compound  symmetry  case  method  result
Nb8Mn12Be3Zn  P2/m  (201) surface, no spin  GGA-PBEsol  surface energy γ 3.22 J m-2
ZnHfMoO6  P312  -  r²SCAN  crystal density 7.08 g/cm3; decomposition energy ΔE_d (compound minus competing phases) 127 meV atom⁻¹; E_coh per atom 5.85 eV/atom
Fe2RuPdP4  P2_1/m  -  r2SCAN+rVV10  maximum local magnetic moment 1.18 μ_B; saturation magnetisation μ_0M_s 0.00 T; magnitude of the spin polarization at the Fermi level 2 %; magnetic energy difference ΔE = E_other − E_FM (lowest-energy other order) -61 meV per magnetic atom
Co2NiGa2  I4/mmm  -  r2SCAN+rVV10  atomic volume 11.7 Å³ per atom
AgInSn2SiN4  P2_1/c  -  r2SCAN+rVV10  crystal density 6.46 g/cm3; E_coh per atom 4.31 eV/atom
ScTi3N5  Cmcm  -  r²SCAN  atomic volume 10.2 Å³ per atom
BaTcO3  Pm-3m  -  GGA-PBEsol  enthalpy of formation -2.20 eV/atom
LaNiInRuO6  R3  -  r2SCAN+U  net spin moment 0.00 μB/atom